crystal, symmetry, case, functional, remark, result, lab value
Pb3S2Se, I4/mmm, -, MACE-MPA-0 (machine-learned potential), -, heat of formation -0.55 eV atom⁻¹, -
Cu2TiSnO6 (copper titanium tin oxide), Pmm2, -, r2SCAN+D3(BJ), not the ground state, maximum local spin moment 0.688 Bohr magnetons, -
KAgZrF6 (potassium silver zirconium fluoride), P312, at 20 GPa, r²SCAN, -, ρ_calc 5.164 g/cm³; ⟨dNN⟩ 2.066 Å; shortest Ag nearest-neighbour distance 2.315 Å; distance from Ag to its farthest first-shell neighbor 2.315 Å; volume change -31.66 %, -
Mg-Ce-Sn compound MgCeSn, I4/mmm, "(100)-plane biaxial strain: +3%, cell clamped out of plane", PBEsol, -, total magnetic moment per atom 0.32 μB/atom, -
NaIn2GaBr4 (sodium indium gallium bromide), P2/m, -, MACE-MPA-0 (machine-learned potential), -, G_Hill 7.12 GPa; Young's modulus E in the Hill approximation 18.86 GPa; ν (Hill average) 0.324; isotropic aggregate VP 2.648 km s⁻¹; polycrystalline shear wave velocity 1.351 km s⁻¹; Debye temperature ΘD from the average sound velocity 138.9 K, -
La4SnP (lanthanum tin phosphide), P4/mmm, -, HSE12+SOC, -, calculated electronic band gap 0.00 eV, -
Sn7Ge4Si, P3m1, -, OFR2, doubtful: it includes the strain energy of another functional's geometry, heat of formation 0.09 eV atom⁻¹, -
Co3Si (cobalt silicide), Pm-3m, "(111) biaxial strain, ε = -0.75%", r²SCAN, without LO-TO splitting, top zone-centre optical mode 330 cm^-1, -
FeSbS, Pmn2_1, -, PBEsol, -, ρ_calc 7.138 g/cm³; ⟨dNN⟩ 2.310 Å; a 3.304 Å; unit cell dimension b 5.040 Å; c-axis length 5.859 Å; average Fe-site bond length (6 nearest neighbors) 2.378 Å, "FeSbS (gudmundite, P21/c): density = 6.72 g/cm³ (mineral, specific gravity)"
ordered Al0.5Ga0.5P, P-4m2, 1:1 superlattice, PBEsol, -, "κl,avg (300 K) 47.01 W/m·K; lattice thermal conductivity κ⊥ (normal to c) at 300 K 49.48 W/m·K; lattice thermal conductivity κL along c at 300 K 42.09 W/m·K; average lattice thermal conductivity of the isotopically pure crystal at 300 K 48.13 W/m·K", -
Mg3O2Se, Immm, -, PBEsol+D3(BJ), without LO-TO splitting, top zone-centre optical mode 440 cm^-1, -
AuSbS3, Cmc2_1, -, LDA, doubtful: it relaxed to a cell whose proportions differ from the given one's by over 8%, heat of formation -0.24 eV atom⁻¹, -
YZr2N3 (yttrium zirconium nitride), I4/mmm, "(001) biaxial strain, ε = +1%", PBEsol, -, lowest zone-centre optic mode frequency (negative when imaginary) 175.5 cm^-1, -
Rh-Ni-Cu compound Rh2NiCu4, I4/mmm, -, PBEsol+SOC, -, total magnetic moment per atom 0.12 μB/atom, -
La2AgAuIn2Ga4, C2, "+1.6% biaxial strain in the (001) plane, other dimensions held", vdW-DF-C09, -, N(E) within ~0.2 eV of EF 0.319 states/eV per atom, -
Mn-Co-Ga compound Mn2CoGa, F-43m, -, rSCAN, -, volume 12.7 A^3/atom, -